1. C$_{18}$H$_{28}$N$_{4}$O$_{2}$S$_{2}$Si in P-1: r2SCAN+rVV10 elastic constant (C11) 17.4 GPa, elastic constant (C12) 9.0 GPa, elastic constant (C13) 9.5 GPa, elastic constant (C22) 15.5 GPa, elastic constant (C23) 9.7 GPa, elastic constant (C33) 15.8 GPa
2. Ca2Ni3IrSb4 in P-4m2: r2SCAN states at Fermi level with spin-orbit coupling 0.61 per eV per atom
3. HfZrCu$_{2}$Ga$_{2}$ in P-6m2: r2SCAN field gradient Vzz (Ga) 9.22 ×10²¹ V/m², field gradient's asymmetry (Ga) 0.00, quadrupole coupling size (Ga) 38.1 MHz, highest NQR line (Ga) 19.1 MHz
4. NiIn(BO3)2 in P-1: r2SCAN+U electrons per atom (filled shells, B 2p) 1.0, band centre from the valence band top (filled shells, B 2p) -4.85 eV, electrons per atom (filled shells, O 2p) 4.9, band centre from the valence band top (filled shells, O 2p) -3.29 eV
5. MgFeCrO$_{4}$ in P4$_{1}$22: r2SCAN+U bulk over shear modulus 2.41, longitudinal sound speed 7.98 km/s, transverse sound speed 4.13 km/s, mean sound speed 4.62 km/s, Debye temperature 626 K, minimum lattice thermal conductivity 1.9 W/(m K)
6. Sr2AuP2 in C2/m: HSE06 calculated band gap with spin-orbit coupling 0.12 eV
7. Y$_{2}$Pt$_{3}$AgSn$_{4}$ in P-4m2: r2SCAN plasma frequency 5.08 eV, rms Fermi velocity 7.73 ×10⁵ m/s, resistivity times mean free path 15.1 ×10⁻¹⁶ Ω m², lowest plasma frequency 4.99 eV, highest plasma frequency 5.13 eV, resistivity times mean free path along best axis 14.6 ×10⁻¹⁶ Ω m²
8. Ba$_{3}$Pd$_{4}$Bi$_{4}$ in Pmmm: r2SCAN+rVV10 interband ε2 (0.5 eV) 20, interband ε2 (0.75 eV) 18, interband ε2 (1 eV) 14, interband ε2 (1.25 eV) 11, interband ε2 (1.5 eV) 12, interband ε2 (2 eV) 10